Calculated properties

LiZnP [F-43m], Ni substituting for Li, 1 in 16 / PET-OMat-S (machine-learned potential) / substitution energy: 1.82 eV
ordered AlP0.75As0.25 [#38], Cd_{Al} center (next to 4 P), (001)-oriented, in-plane biaxial strain of -1.2%, 1 of 16 sites doped / PBEsol (remark: doubtful: it includes the strain energy of another functional's geometry) / substitution energy: 1.80 eV